When methylsilane adsorbed on dried amorphous SiO₂ with 1.4 × 10¹⁴ free OH/cm² and strained, exposed surface Si (1.45 nm² surface unit cell) is calculated with r2SCAN+rVV10 (remark: one patch of a glass that a learned potential made; the slab has a lower form), the μ_cell(after adsorption) − μ_cell(before adsorption), positive for the positive end outward is 0.12 e Å, the ΔE_ZPE of adsorption is 0.03 eV and the entropy of adsorption in the harmonic approximation at 250 °C and 1 bar is -130 J/(mol K).

We ran r2SCAN+rVV10 on H2 adsorbed on amorphous Al2O3 with 7.2 OH per nm², carrying the product of O-H* + RuO4 → O-RuO3(OH)* (1.11 nm² cell) (remark: one patch of a glass that a learned potential made; the slab has a lower form) and found that its μ_cell(after adsorption) − μ_cell(before adsorption), positive for the positive end outward is 0.01 e Å, its ΔE_ZPE of adsorption is 0.06 eV and its entropy of adsorption in the harmonic approximation at 250 °C and 1 bar is -77 J/(mol K).